{"compound": "Zn₃Ba₂Si₄", "space_group": "No. 12", "method": "DFT-r2SCAN", "⟨ε_2^inter⟩ (800–2500 nm)": 24}